DFT results

Calculations on an adsorbed silver cluster of 3 atoms on single-layer MoS2 (not reacted with the substrate) with rev-vdW-DF2 (remark: the same calculation in r2SCAN+rVV10 missed its lab check) yield an energy of the heaped or upright form less the flat-lying form of -0.28 eV.

With r2SCAN+rVV10, we obtain for a 4-atom Mn cluster on α-cristobalite SiO2(101) with 4.9 single silanols per nm² (unreacted with the surface) (remark: this method missed its lab check; rests on an intact structure that is metastable against reacting with the surface; its magnetic state differs between methods) an energy of the heaped or upright form less the flat-lying form of -0.85 eV.

With GGA-PBEsol, we obtain for Mo_3 on TiN(111) whose next N layer is fully replaced by F (not reacted with the substrate) (remark: the same calculation in r2SCAN+rVV10 missed its lab check; rests on an intact structure that is metastable against reacting with the surface; an idealized termination) an energy of the heaped or upright form less the flat-lying form of 0.00 eV.

With r2SCAN+rVV10, we obtain for a 4-atom Mo nanocluster on the CH3-capped Si(111) surface, one CH3 per top Si atom (not reacted with the substrate) (remark: this method missed its lab check; may include a change of the surface itself; rests on an intact structure that is metastable against reacting with the surface) an energy of the heaped or upright form less the flat-lying form of -0.25 eV.

With r2SCAN+rVV10, we obtain for a 6-atom Cu cluster on bare cubic TaN(100), distorted (unreacted with the surface) (remark: this method missed its lab check; the slab's magnetism may be an artefact; a soft, vacancy-free slab, unlike the real crystal; the flat form isn't level) an energy of the heaped or upright form less the flat-lying form of -0.11 eV.

With r2SCAN+rVV10, we obtain for cluster of 3 Co atoms on Cu(111) (not reacted with the substrate) (remark: this method missed its lab check) an energy of the heaped or upright form less the flat-lying form of 1.21 eV.

Calculations on a 5-atom bismuth cluster on oxygen-covered Ru(0001) (1/4 monolayer, hcp hollows, 2×2) (not reacted with the substrate) with GGA-PBEsol (remark: the same calculation in r2SCAN+rVV10 missed its lab check; a larger cell may hold a lower, longer shape) yield an energy of the heaped or upright form less the flat-lying form of 1.53 eV.

Calculations on a supported Rh_3 cluster on surface-fluorinated α-Al2O3(0001) carrying 15.3 bridge-bonded F atoms/nm² (not reacted with the substrate) with rev-vdW-DF2 (remark: the same calculation in r2SCAN+rVV10 missed its lab check; the flat form may be barely stable, or a saddle) yield an energy of the heaped or upright form less the flat-lying form of -0.04 eV.